Calculated properties

FeB-type YbAg by r2SCAN → formation enthalpy -0.34 eV atom⁻¹
Bi2OS2 (P4/nmm) by rev-vdW-DF2 → formation enthalpy -0.75 eV atom⁻¹
W3AsTe5 (R-3m) by r2SCAN+rVV10 → formation enthalpy -0.07 eV atom⁻¹
ilmenite-type NiMnO3 (R-3) by PBE → formation enthalpy -1.34 eV atom⁻¹
LiMgF3 (C2/m) by PBE0 → formation enthalpy -3.42 eV atom⁻¹
ScAlO3 (R3c) by r2SCAN → formation enthalpy -3.53 eV atom⁻¹
CuGaSi2P4 (I-42m) by r2SCAN+rVV10 → formation enthalpy -0.32 eV atom⁻¹
RbCdF3 (Pm-3m) by r2SCAN+rVV10 → formation enthalpy -2.74 eV atom⁻¹
GeICl2 (C2/m) by rev-vdW-DF2 → formation enthalpy -0.72 eV atom⁻¹
KNi3Te3 (Immm) by r2SCAN+rVV10 → formation enthalpy -0.36 eV atom⁻¹
MnOCl2 (Immm) by r2SCAN+rVV10 → formation enthalpy -1.34 eV atom⁻¹
YSc2Ir (Pnma) by r2SCAN → formation enthalpy -0.62 eV atom⁻¹
ordered Be3As0.5P1.5 (C2) by r2SCAN → formation enthalpy -0.29 eV atom⁻¹
BaZn4SiAs2 (P4/mmm) by r2SCAN → formation enthalpy -0.46 eV atom⁻¹
AlSCl (Pmn21) by r2SCAN+rVV10 → formation enthalpy -1.52 eV atom⁻¹
KLaTe2 (R-3m) by r2SCAN+rVV10 → formation enthalpy -1.75 eV atom⁻¹